Simulation summary

According to r2SCAN+rVV10 shifted to the HSE06 gap, triclinic C13H9FN4O4 (space group No. 2) has a calculated blueshift of the absorption onset from the bandgap of 0.03 eV, a direct-transition absorption onset at α = 10 × 10⁴ cm⁻¹ of 2.56 eV, an α_direct at λ = 589 nm of 0.00 per μm and a photovoltaic efficiency limit of a 0.5 μm film from direct optical transitions of 12.9 %.
At the r2SCAN+rVV10 level, triclinic C11H11ClN5O7Re (space group No. 2) shows a Cl quadrupolar coupling magnitude of 0.791 MHz and a highest Cl NQR frequency of 0.452 MHz.
According to r2SCAN, orthorhombic BiIn2TeO8 (space group No. 65) has a ΔHf of -1.39 eV atom⁻¹.
According to r2SCAN, hexagonal ErNi4B (space group No. 191) has an electric field gradient (EFG) Vzz at boron nuclei of -0.61 ×10²¹ V/m², a B-site field-gradient asymmetry parameter of 0.00, a B quadrupolar coupling magnitude of 0.594 MHz and a highest B NQR frequency of 0.297 MHz.
According to r2SCAN+rVV10, triclinic C14H9Cl2NO5 (space group No. 2) has a ΔHf of -0.21 eV atom⁻¹.
According to r2SCAN, ScTiNi4Ga2 (space group P-6m2) has a λ_dip (reflectance) of 690 nm and a reflectance at the dip of 50 %.
According to r2SCAN, monoclinic Ni5Cu2Zn2 (space group No. 12) has a net magnetization of 0.12 μ_B/atom.
At the r2SCAN level, MgAu3In (space group Cm) shows a ρλ product along the least favorable axis of 16.7 ×10⁻¹⁶ Ω m².
According to r2SCAN, rhombohedral K3CeAc3O8 (space group No. 166) has a calculated lowest direct bandgap of 2.69 eV and a calculated Eg (with SOC) of 2.32 eV.
According to r2SCAN+rVV10, monoclinic Y4AlTeSe2 (space group No. 10) has an interband part of Im ε(ω) at a photon energy of 3 eV of 5.8 and an interband part of Im ε(ω) at a photon energy of 5 eV of 7.1.
According to HSE06, tetragonal In2GaAlS4 (space group No. 82) has a calculated lowest direct bandgap of 2.38 eV and a calculated Eg (with SOC) of 1.90 eV.
According to r2SCAN+U, triclinic Bi2FeGaO6 (space group No. 1) has a ΔHf of -1.64 eV atom⁻¹.
At the r2SCAN level, tetragonal CrNi9Al2 (space group No. 123) shows a ΔHf of -0.28 eV atom⁻¹.
At the r2SCAN+rVV10 level, tetragonal K2ZrI2Cl4 (space group No. 139) shows an electric field gradient (EFG) Vzz at potassium nuclei of 0.78 ×10²¹ V/m², a K-site field-gradient asymmetry parameter of 0.00, a K quadrupolar coupling magnitude of 1.14 MHz, a highest K NQR frequency of 0.568 MHz, an electric field gradient (EFG) Vzz at zirconium nuclei of 9.86 ×10²¹ V/m² and a Zr-site field-gradient asymmetry parameter of 0.00.
According to r2SCAN, tetragonal Y2Au2Pb (space group No. 136) has a V/N of 23.9 Å3/atom.
According to r2SCAN, tetragonal La4IrZn3 (space group No. 123) has a zinc 3d occupation number per atom of 9.9 and a centre of gravity of the occupied Zn 3d states with respect to the Fermi energy of -7.18 eV.